At the r²SCAN level, a (0001) slab of Ti3O (space group No. 149) (half a layer of O termination above 3 Ti) shows a work function of 3.99 eV.
At the r²SCAN level, a (102) slab of Sc2RhCuGa4 (space group No. 38) (half a layer of Sc termination above Ga) shows a work function of 4.14 eV.
According to r2SCAN+rVV10, a (100) slab of Pa3Sb4 (space group No. 220) (half a layer of Sb termination above Pa) has a work function of 4.12 eV.
At the r²SCAN level, the (101) surface of Ni12P5 (space group I4/m) (ending in 2 Ni over NiP) shows a work function of 4.84 eV.